Calculated properties

compound; space group; system; experiment; method; remark; result
6H-SiC; No. 186; +1% equibiaxial strain in (10-10); unstrained SiC (6H, P63mc): band gap 3.0 eV (indirect); PBEsol+D3(BJ); -; computed Eg 1.8 eV
γ-TaNO; -; uniaxially strained by -4.5% along [001], zero transverse strain; -; r²SCAN; -; static dielectric constant 44
Al2SeS; No. 31; -; -; PBEsol; -; "mh* (harmonic average over directions) 0.727 mₑ; G_VRH 14.24 GPa; Young's modulus (Voigt–Reuss–Hill average) 37.03 GPa; Voigt-Reuss-Hill Poisson ratio ν_VRH 0.301; longitudinal sound velocity vl (polycrystalline) 4.208 km s⁻¹"
Sc2Cd; Cmcm; -; -; LDA; doubtful: it includes the strain energy of another functional's geometry; ΔEf -0.2 eV per atom
NbRuIr2; P4/mmm; -; -; PBEsol; -; ΔEf -0.5 eV per atom
YbPdAg4; No. 216; -; -; PBEsol; -; "G_VRH 38.89 GPa; Young's modulus (Voigt–Reuss–Hill average) 103.6 GPa; c11 144.5 GPa; c12 81.80 GPa; c44 44.94 GPa; Voigt-Reuss-Hill Poisson ratio ν_VRH 0.332"
CaZnGeSe4; No. 82; -; -; HSE06; -; computed Eg 2.9 eV
W2SO5; No. 99; biaxially strained by +1.5% in the (110) plane, cell otherwise fixed; -; PBE0; -; lowest q = 0 optical phonon frequency ν_opt (minus sign if imaginary) -108.1 cm-1